Q: What does r2SCAN meta-GGA give for a (130) slab of SnSrGeO$_5$ (C2/c, monoclinic) (terminated by 2 O, with O beneath)?
A: The surface energy γ is 1.37 J/m^2.

Q: What does r2SCAN meta-GGA give for a (001) slab of Sn$_2$Ag$_2$Sr (I4/mmm, tetragonal) (terminated by a half-occupied layer of Sr, with Sn beneath)?
A: The surface energy γ is 0.90 J/m^2.

Task: estimate the r²SCAN+rVV10 result for a (11-20) slab of ordered Mg$_{0.5}$Hg$_{0.5}$Te (R3m, rhombohedral) (MgHgTe$_2$-terminated, with MgHgTe$_2$ beneath).
Answer: surface energy γ 0.36 J/m^2

Q: What does r2SCAN meta-GGA give for a (10-12) slab of AgSrAs (P6$_3$/mmc, hexagonal) (AgAs-terminated, with 2 Sr beneath)?
A: The surface energy γ is 0.75 J/m^2.

Q: What does r2SCAN meta-GGA give for a (10-1) slab of AlSiO$_4$H (P2$_1$/c, monoclinic) (O-terminated, with H beneath)?
A: The surface energy γ is 0.99 J/m^2.

Task: estimate the r2SCAN meta-GGA result for a (10-10) slab of Ga$_2$Rh$_2$ScLa (P-3m1, trigonal) (terminated by a half-occupied layer of LaSc, with RhGa beneath).
Answer: surface energy γ 1.65 J/m^2

Task: estimate the r²SCAN+rVV10 result for a (0001) slab of PtSrSb (P-6m2, hexagonal) (terminated by a half-occupied layer of Sr, with PtSb beneath).
Answer: surface energy γ 1.09 J/m^2

Q: What does r²SCAN+U give for the (001) surface of RbVO(PO4) (P212121) (ending in O over 2 O)?
A: The surface energy γ is 0.73 J/m^2.

Q: What does r2SCAN meta-GGA give for a (101) slab of Sc$_5$O$_7$ (C2/m, monoclinic) (O-terminated, with O and O beneath)?
A: The surface energy γ is 1.28 J/m^2.

Task: estimate the r²SCAN+U result for a (10-2) slab of Cs$_2$Mn(SO$_4$)$_2$·6H$_2$O (P2$_1$/c, monoclinic) (H-terminated, with H and H beneath).
Answer: surface energy γ 0.21 J/m^2

Task: estimate the r2SCAN meta-GGA result for a (101) slab of PdNa$_2$Cl$_4$ (P4/ncc, tetragonal) (Cl-terminated, with Cl beneath).
Answer: surface energy γ 0.20 J/m^2

Task: estimate the r2SCAN meta-GGA result for a (100) slab of FeWB (Pnma, orthorhombic) (B-terminated, with Fe beneath).
Answer: surface energy γ 3.40 J/m^2

Q: What does r2SCAN meta-GGA give for the (010) surface of InSb(P2O7)2 (Pna21) (ending in O over O and PO)?
A: The surface energy γ is 0.97 J/m^2.

Q: What does r2SCAN meta-GGA give for a (001) slab of Zn$_2$CaGe$_2$ (I4/mmm, tetragonal) (terminated by a half-occupied layer of Ca, with Ge beneath)?
A: The surface energy γ is 0.70 J/m^2.

Task: estimate the r2SCAN meta-GGA result for the (100) surface of PtSe (P42/mmc) (ending in half a plane of PtSe2 over Pt).
Answer: surface energy γ 0.87 J/m^2

Q: What does r²SCAN+rVV10 give for a (10-2) slab of SmRb$_3$P$_2$S$_8$ (P2$_1$, monoclinic) (S-terminated, with 2 S beneath)?
A: The surface energy γ is 0.33 J/m^2.

Q: What does r2SCAN meta-GGA give for the (11-1) surface of Pb2MoO5 (C2/m) (ending in Pb over O)?
A: The surface energy γ is 0.29 J/m^2.

Task: estimate the r2SCAN meta-GGA result for a (001) slab of merwinite (MgCa$_3$Si$_2$O$_8$) (terminated by O (out of CaO$_2$), with CaO (out of CaO$_2$), Si, SiO$_2$, Ca, CaO$_3$, O, Mg, Mg, O, CaO$_3$, Ca, SiO$_2$, Si, CaO$_2$, CaO$_2$ and Si beneath).
Answer: surface energy γ 1.19 J/m^2

Task: estimate the r2SCAN meta-GGA result for the (312) surface of MoAl3 (C2/m) (ending in MoAl3 over MoAl3).
Answer: surface energy γ 1.75 J/m^2

Q: What does r2SCAN meta-GGA give for a (0001) slab of Al$_2$Pt$_3$Zr (P6$_3$/mmc, hexagonal) (terminated by a half-occupied layer of Pt, with Al beneath)?
A: The surface energy γ is 1.78 J/m^2.

Q: What does r2SCAN meta-GGA give for a (100) slab of SnInBa$_2$ (P2$_1$/m, monoclinic) (In-terminated, with Ba beneath)?
A: The surface energy γ is 0.59 J/m^2.

Q: What does r2SCAN meta-GGA give for a (100) slab of Mo$_5$Cu$_4$O$_{17}$ (P-1, triclinic) (terminated by a half-occupied layer of O, with O, a half-occupied layer of O and O beneath)?
A: The surface energy γ is 0.36 J/m^2.

Task: estimate the r²SCAN+rVV10 result for the (100) surface of Bi2GeS4 (Pnma) (ending in S over Ge).
Answer: surface energy γ 0.33 J/m^2

Q: What does r2SCAN meta-GGA give for a (110) slab of CuBaO$_2$ (Cmcm, orthorhombic) (Ba-terminated, with O beneath)?
A: The surface energy γ is 0.71 J/m^2.